Computed values

[MACE-MPA-0 (machine-learned potential)] AlFeBi2O6 (I4/m): average volume per atom = 12 A^3/atom
[HSE06@PBE] SrCaPt3O8 (R3m), -2.4% uniaxial strain along [11-20]: calculated min. direct gap = 2.690 eV
[DFT-PBEsol] PtSnSe2S2, free-standing 2D crystal: ionisation energy = 5.4 eV
[PET-OMAD-S (machine-learned potential)] Hf3ZrTa2N6 (C2): wavenumber of the lowest-lying optical phonon at the Brillouin zone centre (negative if imaginary) = 116.5 cm-1
[MACE-MPA-0 (machine-learned potential)] PZT 50/50 (Pmm2), +0.5% biaxial strain parallel to (001): strain energy = 0.156 meV/atom, mean in-plane stress σ∥ (positive = tensile) = 0.329 GPa
[PET-OMAD-S (machine-learned potential)] SiGe3O8 (C2), under uniaxial strain of +1% in the [010] direction: strain energy = 0.149 meV/atom, longitudinal stress in uniaxial tension (+) or compression (−) = 0.322 GPa
[SevenNet-l3i5 (machine-learned potential)] Ba2SnPbO6 (P4/mmm): wavenumber of the lowest-lying optical phonon at the Brillouin zone centre (negative if imaginary) = 70.46 cm-1
[DFT (LDA)] AuP2SbSe6 (C2) (remark: doubtful): me* = 0.69 mₑ